Sr3TeS2 [#12] by r2SCAN => density 4.08 g/cm³, energy above competing phases 48 meV/atom, cohesive energy 4.54 eV/atom
ZrAg2Zn [Fm-3m] by PBE => density 8.55 g/cm³, cohesive energy 3.19 eV/atom, states at Fermi level 0.38 per eV per atom
CuMn3V4 [#229], no spin by r2SCAN => density 7.56 g/cm³, cohesive energy 4.04 eV/atom, states at Fermi level 0.46 per eV per atom
CaWO4 [I41/a] by r2SCAN+U => density 6.14 g/cm³, energy above competing phases -127 meV/atom [expt.: density = 6060 kg/m³]
VOsSi [Pnma], no spin by r2SCAN => density 10.90 g/cm³, cohesive energy 6.23 eV/atom, states at Fermi level 0.94 per eV per atom
Cs2FeO5As [#12] by r2SCAN+U => density 4.04 g/cm³, energy above competing phases 58 meV/atom
MnCoBa2O6 [#186] by r2SCAN+U => density 6.38 g/cm³, energy above competing phases 53 meV/atom
Li2Cs2SiO4 [#2] by r2SCAN => density 4.30 g/cm³, energy above competing phases -24 meV/atom, cohesive energy 4.66 eV/atom
InMgHo [#189] by r2SCAN => density 6.76 g/cm³, energy above competing phases -98 meV/atom, states at Fermi level 0.13 per eV per atom
PbYCl5 [P21/c] by r2SCAN+rVV10 => density 4.49 g/cm³, energy above competing phases 2 meV/atom, cohesive energy 4.17 eV/atom
Bi2YbTe4 [#166] by r2SCAN+rVV10 => density 7.67 g/cm³, cohesive energy 3.18 eV/atom, states at Fermi level 0.17 per eV per atom
NiIBr [I4/m] by r2SCAN+rVV10 => density 5.30 g/cm³, cohesive energy 3.08 eV/atom